WC run on nickel dioxide, sheet, both in-plane lattice constants changed by +1.5% finished: valence band maximum below the vacuum level = 8.05 eV
LAK run on CoPt₂Ni (space group P3m1, trigonal) finished: theoretical band-gap energy = 0.00 eV